| Crystal | Symmetry | System | Functional | Workfunction [eV] |
|---|---|---|---|---|
| Ba2Si | Pnma | (101) surface, ending in Ba over Si | DFT (r2SCAN) | 2.35 |